Simulation summary

At the r2SCAN meta-GGA level, hexagonal wurtzite Al0.75Sc0.25N having Mg on 6.25% of its cation sites and compensating vacancies on 2.08% of its N sites (zero external stress, single Al33Sc12Mg3N47 SQS cell, concerted ferroelectric switching via layered hexagonal geometry) (remark: the same calculation in r2SCAN+rVV10 missed its lab check; real films switch at far lower fields) shows an intrinsic coercive field from the maximum slope of the switching path, forward of 16.9 MV/cm and an intrinsic coercive field for backward switching, from the steepest slope of the energy path of 13.6 MV/cm.
At the r2SCAN meta-GGA level, an O vacancy in amorphous In-Ga-Zn oxide (In:Ga:Zn = 1:3:6) (154-atom sample no. 5) (remark: a learned potential made the glass; not checked against measurements) shows a site-averaged energy over all O sites above the lowest-energy form found, q = +2, locally relaxed of 1.72 eV and a SD of the energy distribution over all O sites, charge +2, each site only locally relaxed of 0.72 eV.
At the LAK on r2SCAN geometries level, an O atom (bonded to 3 In and 1 Zn at 1.95 to 2.26 Å) in a-InZnO (In:Zn = 1:2) (quenched structure 1, no defects) (remark: such values missed their lab check; a learned potential made the glass) shows a C_Q (e²qQ/h) of ¹⁷O of 2.33 MHz.
At the r2SCAN+rVV10//rev-vdW-DF2 level, MoCl5(g) + 5/2 CH3OH(g) → Mo(s) + 5/2 HCHO(g) + 5 HCl(g) (remark: this method missed its lab check, putting depositions too far uphill) shows an electronic contribution to the reaction energy of 4.10 eV, a reaction free energy at 200 °C with each gas at 1 bar of 0.95 eV, a reaction free energy at 300 °C with each gas at 1 bar of 0.43 eV and a reaction free energy at 400 °C with each gas at 1 bar of -0.08 eV.
According to optB88-vdW on rev-vdW-DF2 geometries, an ordered monolayer of the sulfonic acid C6H6O3S (R-SO3H → RSO3* + ½ H2, R = phenyl) on bare W(110) surface (grafting density 3.54 molecules/nm², 1 per simulation cell) (remark: this kind of calculation missed its lab check; such changes were mostly too negative; noisy by about 0.05 eV) has a work function shift relative to the uncoated surface of -3.07 eV.
According to LAK on r2SCAN geometries, an H atom (neighbours Zn at 1.68 Å (which has 3 O), In at 1.98 Å (6 O); nearest O at 2.41 and 2.74 Å) at an O vacancy holding one H (charge 0; as H on metal; the missing O was bonded to 2 In, 1 Ga and 1 Zn; nearest metals In at 1.9 Å, In at 2.1 Å, Zn at 2.2 Å, Ga at 3.3 Å and Ga at 3.4 Å) in InGaZnO4 in the amorphous state (remark: a learned potential made the glass; it may ionize in a larger cell; this form is never the stable one in HSE06) has a N_s↑ − N_s↓ in the atom's PAW sphere of 0.003 electrons.
At the r2SCAN on r2SCAN+rVV10 geometries level, an N atom (bonded to N, and to Ru of the surface) of intact adsorbed N2 on Ru(0001), with a quarter layer of O in hcp hollows (2×2) (coverage 0.99 per nm²) shows a ground-state partial charge on N from Bader analysis of -0.49 e, a Bader charge of N with the core hole (hole charge included) of -0.78 e and an adsorbate Bader electron gain in the core-hole state (overstates charge transfer) of 0.92.
According to HSE06-D3(BJ)//r2SCAN+rVV10 with a ωB97M-V cluster correction, the etch step (*O)SiF3 + NH3(g) → *OH + SiF3(NH2)(g) (NH3 breaking the last Si-O back bond; once the site has reacted with 1 HF) on hydroxylated α-quartz SiO2(0001) (9.7 geminal silanols/nm²) (simulation box with 1.44 nm² in-plane area) (remark: not checked against measurements; a better way to the gas may need less) has an E_des of the gaseous product of 0.81 eV.
According to r2SCAN+rVV10, silicon-doped wurtzite AlN (6.25% of the cation sites) with 2.08% compensating cation vacancies ((0001) epitaxial film, +2% biaxial strain, alloy modeled by one Al44Si3N48 SQS) (remark: not checked against measurements) has a clamped static relative permittivity perpendicular to the c axis of 8.28 and an ε_zz (static, z ∥ c) at constant strain of 9.73.
According to ωB97M-V//ωB97X-D3(BJ), the gas-phase dissociative electron attachment e⁻ + TeMe(NHMe) → Te(NHMe) + CH3⁻ (remark: not checked against measurements) has a 0 K thermochemical threshold energy of 2.07 eV.
According to CCSD(T)//ωB97X-D3(BJ), the gas-phase dissociative electron attachment e⁻ + SeH(NMe2) → SeH + NMe2⁻ (remark: not checked against measurements) has a 0 K thermochemical threshold energy of 1.54 eV.
According to HSE06 on r2SCAN geometries, an In atom (bonded to 6 O; 3.12 Å from the defect) at interstitial H (charge -1; as a hydroxyl; nearest metals Zn at 2.4 Å, Zn at 2.4 Å, In at 2.6 Å, In at 2.7 Å and In at 2.9 Å) in amorphous In-Ga-Zn oxide (In:Ga:Zn = 3:1:2) (remark: such values missed their lab check, which had only other elements; a learned potential made the glass; the structure isn't a minimum in HSE06; it may ionize in a larger cell; metals trap two of the electrons, and in HSE06 such forms are almost never as stable as charge +1; includes a lasting rearrangement of the glass) has a ¹¹⁵In NMR quadrupolar coupling parameter C_Q of 94 MHz.
At the ωB97M(2)//PBE0-D3(BJ) level, the gas-phase reaction SiHCl3 + HF → SiHFCl2 + HCl shows an enthalpy of reaction at 298 K of -49.9 kJ mol⁻¹.
At the r2SCAN with semicore states level, an O atom (bonded to 3 Ga at 1.85 to 1.97 Å) (the lower in coupling of 2 such) in amorphous Ga-Zn oxide (Ga:Zn = 5:1) (defect-free, quenched sample 2) (remark: such values missed their lab check; a learned potential made the glass) shows a C_Q (e²qQ/h) of ¹⁷O of 5.76 MHz.
At the harmonic transition-state theory on RPBE//rev-vdW-DF2 level, the reaction Al(CH3)ClF* → AlClF* + CH3* on Al-terminated γ-TiAl(110) shows a log10 of the forward rate constant in s⁻¹ at 200 °C of 6.4, a log10 of the forward rate constant in s⁻¹ at 300 °C of 7.5, a log10 of the forward rate constant in s⁻¹ at 400 °C of 8.3, a log10 of the reverse reaction rate per site in s⁻¹ at unit coverages and 300 °C of 9.4 and a log₁₀ of the surface reaction probability per collision from the gas phase at 300 °C of -0.8.
At the PBEsol ΔSCF on r2SCAN+rVV10 geometries level, a Si atom (in Cl2Si; bonded to 2 Cl, and to 3 Rh of the surface; one of 2 alike) of reacted Si2Cl6 (split into 2 × Cl2Si (on Rh) and 2 × Cl (on Rh)) on clean Rh(111) surface (1.01 nm⁻² coverage) (remark: not checked against measurements; other products may be lower) shows a work-function-corrected Si 2p3/2 BE shift (adsorbate-free surface Φ added) relative to Si bonded to 3 Cl and Si in gas-phase Si2Cl6 of -3.18 eV.
According to r2SCAN meta-GGA, an O atom (bonded to 1 In, 1 Ga and 1 Zn; 2.89 Å from the defect) at an O vacancy (charge 0; the missing O was bonded to 1 In, 1 Ga and 1 Zn; nearest metals Ga at 1.4 Å, In at 1.8 Å, Zn at 2.0 Å, In at 3.6 Å and In at 3.8 Å) in amorphous indium gallium zinc oxide with an atomic ratio of In:Ga:Zn = 2:1:1 (remark: not checked against measurements; a learned potential made the glass; with the core hole its sign may differ) has an O 1s BE shift (initial state only) vs. mean O BE of the defect-free film of -0.17 eV and a defect-induced initial-state shift in the O 1s binding energy of the same atom of -0.11 eV.
At the r2SCAN meta-GGA level, oxygen vacancy (V_O) in amorphous indium gallium oxide with In:Ga = 1:2 (averaged over O sites with 2 In + 1 Ga neighbours) (remark: a learned potential made the glass; not checked against measurements) shows an energy relative to the average O site, charge +2 of 0.05 eV.
At the RPBE//r2SCAN+rVV10 level, the reaction Hf* + 4 F* + SiH4(g) → Hf vacancy + HfHF3(g) + SiH3F(g) at a top Hf atom (originally bonded to 6 F) on HfF4 (amorphous) (periodic surface cell, 1.39 nm² in area) (remark: r2SCAN+rVV10 missed its lab check on which materials etch; one site of one small amorphous model) shows an overall reaction energy per removed atom of 1.72 eV.
According to r2SCAN-D4//ωB97X-D3(BJ), the gas-phase dissociative ionization e⁻ + Si(iBu)F2 → Si(iBu)F + F⁺ + 2 e⁻ (remark: not checked against measurements) has a 0 K thermochemical threshold energy of 22.99 eV.
At the r2SCAN ΔSCF on r2SCAN+rVV10 geometries level, a C atom (in C2H5; bonded to 2 H and C, and to Al of the surface) of reacted ZnEt2 (split into C2H5Zn (on O) and C2H5 (on Al)) on bare (0001) surface of α-Al2O3 (0.73 nm⁻² coverage) (remark: not checked against measurements; other products may be lower) shows a core-level C 1s binding-energy shift (relative to C bonded to 2 H, C and Zn in gaseous ZnEt2) of -1.72 eV, an initial-state part of the C 1s shift (relative to C bonded to 2 H, C and Zn in gaseous ZnEt2) of -1.00 eV and a final-state (screening) part of the C 1s shift (relative to C bonded to 2 H, C and Zn in gaseous ZnEt2) of -0.72 eV.
According to RPBE ΔSCF on r2SCAN+rVV10 geometries, a Ru atom (in C5H5Ru; bonded to 5 C, and to 4 Pt of the surface) of the adsorbed product of the step RuCp2 → Ru(C5H5)* + C5H5* on clean Pt(111) surface (0.94 nm⁻² coverage) (remark: its lab check passed, but had no case like this; the program warned about the relaxation's electronic state; its calibration, in a metal, may not carry over; the product may have lower forms; less sure for a transition metal in a compound) has a BE(Ru 3d5/2) relative to the Fermi edge with single-line experimental calibration of 279.67 eV.
According to r2SCAN meta-GGA, one H substituting for O in amorphous In-Ga-Zn oxide (In:Ga:Zn = 1:4:1) (Ga–H configuration (1.54 Å), 2.52 Å between H and the closest O, charge state q = 0) (remark: a learned potential made the glass) has a QTAIM charge of H of -0.41 e.
According to transition-state theory on r2SCAN+rVV10, the reaction [C2H3O2]* + Ru(dmbd)(CO)3 → [C2H3O2]Ru(dmbd)(CO)2* + CO (Ru(dmbd)(CO)3 = tricarbonyl(2,3-dimethylbutadiene)ruthenium) at a full inhibitor layer of acetic acid (bound by AcOH + NH2* → C2H3O2* + NH3; 4.3 per nm²) on amorphous Si3N4 with 4.3×10¹⁴ cm⁻² NH2 and 4.3×10¹⁴ cm⁻² NH (1.16 nm² supercell, gas pressure 10 Pa) (remark: not checked against measurements; a spectator ligand has slipped on or left its metal; from a constrained structure, not a true saddle; its edge-sharing tetrahedra may be unusually reactive; one patch of a glass that a learned potential made; the slab has a lower form; the true top may be higher; with estimated vibrations) has a log10 of the net rate per site in s⁻¹ at 150 °C, ignoring competing reactions of -19.0, a log10 of the net rate per site in s⁻¹ at 250 °C, ignoring competing reactions of -16.0 and a log10 of the net rate per site in s⁻¹ at 350 °C, ignoring competing reactions of -14.0.
At the DD-RSH-CAM level, a Cr_i center in zinc-blende cadmium(II) sulfide (remark: a lower state may be missing; a further charge may be stable; this method missed its lab check) shows a most positive thermodynamically stable charge state of 2 e and a lowest stable charge state of 0.00 e.
According to PBE0-D3(BJ)//ωB97X-D3(BJ), the gas-phase ion-pair formation e⁻ + TaCl4(NEt2) → TaCl4⁻ + NEt2⁺ (rearranged) + e⁻ (remark: not checked against measurements; a ground state's spin is unsure) has a 0 K thermochemical threshold energy of 6.60 eV.
At the PBEsol + Boltzmann transport with a constant relaxation time level, Pt2ZrIn (Fm-3m) (r2SCAN structure) (remark: the same calculation in r2SCAN missed its lab check on Hall coefficients for a constant mean free path; the lattice has imaginary phonons at 295 K in one or more functionals) shows an ordinary low-field Hall coefficient R_H at 295 K (negative for electrons) of 0.255 ×10⁻¹⁰ m³/C.
According to ωB97M-V//PBE0-D3(BJ), the gas-phase reaction As(NiPr2)3 → AsH(NiPr2)2 + iPrN=CMe2 (remark: not checked against measurements) has an enthalpy of activation at 298 K (one step) of 273.2 kJ mol⁻¹, an activation Gibbs energy ΔG‡ at 298 K and 1 bar for a single step of 270 kJ mol⁻¹, an activation Gibbs energy ΔG‡ at 500 K and 1 bar for a single step of 269 kJ mol⁻¹ and an activation Gibbs energy ΔG‡ at 700 K and 1 bar for a single step of 268 kJ mol⁻¹.
At the PBE0-D3(BJ)//ωB97X-D3(BJ) level, gaseous Fe(C4H6)(CO)3 (name: (butadiene)tricarbonyliron) (remark: not checked against measurements; the double hybrid and the other functionals disagree) shows an adiabatic electron affinity (anion optimises to a rearranged structure) of 0.95 eV and a VDE (rearranged anion) of 2.69 eV.
According to r2SCAN meta-GGA, a Zn atom (bonded to 4 O at 1.93 to 2.11 Å) in amorphous indium gallium zinc oxide with an atomic ratio of In:Ga:Zn = 5:1:3 (quenched structure 2, no defects) (remark: such values missed their lab check; a learned potential made the glass) has a ⁶⁷Zn C_Q of 29.5 MHz and an asymmetry parameter η of the electric field gradient tensor of 0.40.
At the r2SCAN on HSE06 geometries level, a vacancy of Sr in tetragonal SrTiO3 (I4/mcm) (charge -1, spin 1/2, about C1 symmetry, nucleus: Sr with 12 O at 2.63 to 2.88 Å, 2.78 Å from the atom with the most spin) (remark: this charge is never the stable one; some of the distortion may be the host's own; the isotropic part lacks core polarization) shows an isotropic hyperfine interaction constant A_iso for ⁸⁷Sr of 2.15 MHz and an axial hyperfine constant b(⁸⁷Sr) (with A∥ = a + 2b) of -0.02 MHz.
At the ωB97M-V//ωB97X-D3(BJ) level, the electron-induced loss of a singly charged oxygen cation from gas-phase SbO2Cl leaving neutral SbOCl and 2 free electrons (remark: not checked against measurements) shows a 0 K thermochemical threshold energy of 15.83 eV.